We ran r2SCAN+U on monoclinic LaTiSi2O7 (#5) and found that its net magnetic moment μ is 0.1 μB per atom.
We ran r2SCAN on rhombohedral La8CoRh3 (#166) and found that its net magnetic moment μ is 0.1 μB per atom.
When FeP2O7 (P21) is calculated with r2SCAN+U, the net magnetic moment μ is 0.0 μB per atom.
When triclinic Co5CrO12 (#2) is calculated with r2SCAN+U+rVV10, the net magnetic moment μ is 0.0 μB per atom.
We ran r2SCAN+rVV10 on monoclinic Cs3Bi2NpS6 (#12) and found that its net magnetic moment μ is 0.0 μB per atom.
We ran r2SCAN+rVV10 on tetragonal RbMnAs (#129) and found that its net magnetic moment μ is 0.0 μB per atom.
We ran r2SCAN on cubic Fe2MnSb (#225) and found that its net magnetic moment μ is 0.0 μB per atom.
When rhombohedral Pu2Os3Si (#166) is calculated with r2SCAN, the net magnetic moment μ is 1.3 μB per atom.
We ran r2SCAN+U+rVV10 on monoclinic MnBr2Cl2 (#15) and found that its net magnetic moment μ is 0.0 μB per atom.
We ran r2SCAN on Ni9PdSb2 (P4/mmm) and found that its net magnetic moment μ is 0.2 μB per atom.
When tetragonal Zr4IrCu (#123) is calculated with r2SCAN, the net magnetic moment μ is 0.0 μB per atom.
When monoclinic CsRb2MoF6 (#14) is calculated with r2SCAN+U, the net magnetic moment μ is 0.3 μB per atom.
We ran r2SCAN on Eu3Rh2H12 (P-3m1) and found that its net magnetic moment μ is 1.2 μB per atom.
When cubic TiNi7 (#225) is calculated with r2SCAN, the net magnetic moment μ is 0.4 μB per atom.
When monoclinic Ba6AuGa2N (#14) is calculated with r2SCAN, the net magnetic moment μ is 0.2 μB per atom.
We ran r2SCAN+U on monoclinic In2NpBr4Cl2 (#12) and found that its net magnetic moment μ is 0.3 μB per atom.
When Sc6CrGa2 (P-62m) is calculated with r2SCAN, the net magnetic moment μ is 0.1 μB per atom.
We ran r2SCAN on Sc3Te (P4/mmm) and found that its net magnetic moment μ is 0.0 μB per atom.
When SrCaMnGaO5 (C2) is calculated with r2SCAN+U, the net magnetic moment μ is 0.0 μB per atom.
When orthorhombic Ti5TaCo6 (#65) is calculated with r2SCAN, the net magnetic moment μ is 0.5 μB per atom.
When monoclinic Pd5Pt2Au (#12) is calculated with r2SCAN, the net magnetic moment μ is 0.1 μB per atom.
We ran r2SCAN on UCr6P4 (P-6m2) and found that its net magnetic moment μ is 0.0 μB per atom.
When NaRuBr6 (P42/m) is calculated with r2SCAN+rVV10, the net magnetic moment μ is 0.0 μB per atom.
When monoclinic Fe3NiAs8 (#10) is calculated with r2SCAN, the net magnetic moment μ is 0.0 μB per atom.